PBE run on tetragonal zircon BiVO4 (I41/amd) finished: unit-cell edge length a = 7.398 angstrom, length of lattice vector c = 6.480 angstrom, theoretical density = 6.066 g/cm³, nearest-neighbor distance averaged over all atoms = 1.845 angstrom, shortest bond length from V to its first coordination sphere = 1.730 angstrom, longest V bond length in the first coordination shell = 1.730 angstrom; vs lab value: a = 7.303 Å (dreyerite, zircon type, single crystal, X-ray diffraction), density 6.25 g/cm³ (dreyerite, X-ray)
PBE run on CuAu-ordered GaAlN2 (P-4m2), -0.5% biaxial strain in the (110) plane finished: unit-cell edge length a = 3.168 angstrom, length of lattice vector c = 4.440 angstrom, theoretical density = 4.647 g/cm³, nearest-neighbor distance averaged over all atoms = 1.919 angstrom, shortest bond length from Ga to its first coordination sphere = 1.965 angstrom, longest Ga bond length in the first coordination shell = 1.965 angstrom